Computed values

When one Ar atom captured by the Ti monovacancy in NTi₂ in P4₂/mnm is calculated with r2SCAN+rVV10 on rescaled r2SCAN geometries (remark: not checked against measurements), the log10 of the vacancies per host atom needed to trap half of the Ar (100 °C) is -50.6, the log10 of the vacancies per host atom needed to trap half of the Ar (400 °C) is -28.2 and the log10 of the vacancies per host atom needed to trap half of the Ar (800 °C) is -17.8.
We ran RPBE on rescaled r2SCAN geometries on one Ar atom captured by the Al monovacancy in Al₃Ni₂ in P3̄m1 (the lowest of the inequivalent Al sites) (remark: not checked against measurements; includes the vacancy's move to another kind of site) and found that its log10 of the vacancies per host atom needed to trap half of the Ar (100 °C) is -43.3, its log10 of the vacancies per host atom needed to trap half of the Ar (400 °C) is -24.5 and its log10 of the vacancies per host atom needed to trap half of the Ar (800 °C) is -15.8.